First-principles data

According to hybrid DFT (HSE06), the point defect Osᵢ in c-elemental silicon (most stable geometry for each charge state) (remark: a charge isn't stable at this strain) has a thermodynamic transition level +2/+1 above the valence band edge for -2% biaxial strain on (001), in the most stable defect orientation of -0.160 eV, a thermodynamic transition level +2/+1 above the valence band edge for +2% biaxial strain on (001), in the most stable defect orientation of -0.195 eV, a (+2/+1) charge transition level above the VBM at -1% strain under uniaxial stress along [110], most favorable defect orientation of -0.075 eV and a (+2/+1) charge transition level above the VBM at +1% strain under uniaxial stress along [110], most favorable defect orientation of -0.031 eV.